Computed values

aqueous [WO2Cl2(OH)2]²⁻, distorted octahedral, singlet by B3LYP-D4/C-PCM with no outer waters -> bond length d(W-Cl) 2.718 Å, W–oxo bond length 1.744 Å, W–OH bond length 1.958 Å
amorphous Si3N4 with 4.3 NH2 and 4.3 NH per nm², surface Si atom (bonded to 3 N, and to N of the adsorbate; 1.3 Å below the adsorbate-free surface's top heavy atom) beside intact adsorbed ZrCp(NMe2)3, coverage 0.86 per nm² by r2SCAN on r2SCAN+rVV10 geometries (remark: one small patch, and a learned potential made the glass; the surface is metastable, as it has a lower form; partly dissociated, with a bond stretched by over 18%; a bond of the surface opens) -> Bader charge on Si in the ground state 3.06 e, Bader charge on Si in the core-hole state, including the charge of the hole 2.95 e
wurtzite AlN (P6₃mc, no. 186), Cᵢ defect, charge 0, spin 1, about Cs symmetry, nucleus: N with 1 C at 1.31 Å and 2 Al at 1.81 to 1.86 Å, 1.31 Å from the atom with the most spin by HSE06 (remark: the ground state is unsure) -> nitrogen-14 hyperfine interaction tensor eigenvalue closest to zero 7.27 MHz, intermediate-magnitude principal value of the ¹⁴N hyperfine tensor -9.75 MHz, largest-magnitude principal value of the ¹⁴N hyperfine tensor 26.3 MHz, core contribution to A_iso(¹⁴N) -17.2 MHz
brookite TiO2 with 4 In for Ti and 2 O vacancies in 8 formula units, lowest in energy of the arrangements tried, cell shape and volume relaxed by PBEsol (remark: the same calculation in r2SCAN+rVV10 missed its lab check; the rutile cell is probably only metastable; the brookite cell is probably only metastable; the brookite cell is partly reconstructed; these methods wrongly put other TiO2 phases below rutile; the brookite cell's phonons weren't tested) -> ΔE vs. rutile -158.6 meV per formula unit
clean Si0.75Ge0.25(001)-2×1, strained to the lattice of Si (−1.0%), reaction GeH4(g) → GeH3* + H* (dissociative adsorption) at the two atoms of one dimer (bare Ge and bare Ge), 2.36 nm² cell by transition-state theory on rev-vdW-DF2//r2SCAN+rVV10 (remark: r2SCAN+rVV10 missed its lab check on barriers; one random arrangement of the alloy) -> log k (base 10, s⁻¹) referenced to the adsorbed state, T = 800 °C 9.2, log k (base 10, s⁻¹) referenced to the adsorbed state, T = 1000 °C 9.7
InGaZnO₄ (amorphous, quench rate = 270 K/ps), Ga atom (bonded to 5 O; 3.68 Å from the defect) at interstitial H (charge +1; as a hydroxyl; nearest metals Zn at 2.3 Å, In at 2.6 Å, Ga at 2.6 Å, Zn at 2.7 Å and In at 3.0 Å) by r2SCAN (remark: such values missed their lab check; a learned potential made the glass) -> ⁷¹Ga QCC (C_Q) -9.6 MHz, asymmetry parameter η of the electric field gradient tensor 0.47
porous organosilica glass (SiCOH) with Me/Si = 2/3 (simulation cell: Si₂₇C₁₈O₄₅H₅₄), reaction Si-O + H2 → Si-H + H-O of one molecule with one Si-O bond, scission of a representative 1.63 Å bond, with 3 O and 1 C around the attacked silicon and 2 Si subtending 133° at the leaving oxygen by PBE0-D3(BJ) on r2SCAN+rVV10 geometries (remark: the same calculation in r2SCAN+rVV10 missed its lab check on reaction energies; the glass is a bond-switching model) -> E(product) − E(empty glass) − E(free molecule) 1.21 eV
isolated neutral Kr–Lu atom pair, vs. Ecm, classical scattering on the repulsive part of V(r), lowest state found by scalar-relativistic CCSD(T) (remark: not checked against measurements; less sure, as one determinant describes the pair poorly) -> diffusion cross section at 100 eV 5.14 Å², diffusion cross section at 300 eV 3.18 Å², diffusion cross section at 1000 eV 1.75 Å²
(Ga, Nb)-codoped t-ZrO₂ (P42/nmc) with dopants on 3.12% and 3.12% of cation sites, respectively, σ = 0, single SQS configuration, Zr₃₀GaNbO₆₄ by r2SCAN+rVV10 (remark: not checked against measurements) -> short lattice constant of the pseudocubic cell 5.072 Å, intermediate pseudocubic lattice parameter 5.075 Å, largest of the three pseudocubic cell lengths 5.206 Å
C54 TiSi2 (Fddd), Zr on Ti's site by RPBE (remark: not checked against measurements) -> V_rel 8.0 Å^3, formation energy sensitivity to equibiaxial tensile strain in the (001) plane, ∂E_form/∂ε -107 meV/%, slope of defect formation energy vs. axial tensile strain, uniaxial stress in the [100] direction -53 meV/%
W(110) (clean surface), reaction [C2H6N]* + HfI4 → I* + [C2H6N]HfI3 at a full inhibitor layer of bis(dimethylamino)dimethylsilane (bound by SiMe2(NMe2)2 → SiC4H12N* + C2H6N*; 1.3 per nm²), simulation cell cross-section 1.48 nm² by r2SCAN+rVV10 (remark: not checked against measurements) -> reaction energy from the separated reactants to the adsorbed products -1.50 eV, reaction energy to the fully separated products, referenced to the separated reactants -0.72 eV
CHF₂CFOCH₂CF₃ + F⁺ + 2e⁻ channel in the electron ionization of gas-phase CF₃CH₂OCF₂CHF₂, parent molecule: 1,1,2,2-tetrafluoroethyl 2,2,2-trifluoroethyl ether by PBE0-D3(BJ)//ωB97X-D3(BJ) -> thermochemical onset at 0 K 22.49 eV
polar orthorhombic (Pca21) HfO2 with Si on 6.25% of the cation sites, (111) film at 0% biaxial strain, one quasi-random Hf30Si2O64 cell, uniform polarization reversal with the polar and spacer layers swapping roles by r2SCAN+rVV10 (remark: not checked against measurements; another path to the same state is lower) -> transition-state energy for polarization switching, relative to the initial polar state 40.0 meV per formula unit
the reaction CH2CC* → CHCC* + H* on Ir(211) by harmonic transition-state theory on optB88-vdW//rev-vdW-DF2 (remark: the same calculation in rev-vdW-DF2 missed its lab check on barriers) -> log10 of the forward rate constant in s⁻¹ at 200 °C 1.6, log10 of the forward rate constant in s⁻¹ at 300 °C 3.7, log10 of the forward rate constant in s⁻¹ at 400 °C 5.2, log10 of the reverse reaction rate per site in s⁻¹ at unit coverages and 300 °C 5.4
amorphous Ga-Zn mixed oxide with a molar Ga-to-Zn ratio of 1:2, O atom (bonded to 1 Ga and 3 Zn; 3.30 Å from the defect) at interstitial H (charge -1; as a hydroxyl; nearest metals Ga at 2.3 Å, Ga at 2.5 Å, Ga at 2.6 Å, Zn at 3.1 Å and Zn at 3.1 Å) by r2SCAN (remark: such values missed their lab check; a learned potential made the glass; metals trap two of the electrons, and in HSE06 such forms are almost never as stable as charge +1) -> oxygen-17 quadrupolar coupling C_Q 3.08 MHz, asymmetry parameter η of the electric field gradient tensor 0.47
self-trapped holes (a peroxide at charge +2) in amorphous In-Ga-Zn oxide (In:Ga:Zn = 1:1:4), on atoms within a few Å of an O site at the top of the valence band, originally bonded to Zn at 1.93 Å, Zn at 1.98 Å, Zn at 2.00 Å, Zn at 2.04 Å by DD-PBE0 (remark: a learned potential made the glass; not checked against measurements, and a related check on crystals missed; one site in one model) -> E_CBM - E(+2/0) 2.18 eV, E(+2/0) - E_VBM 1.14 eV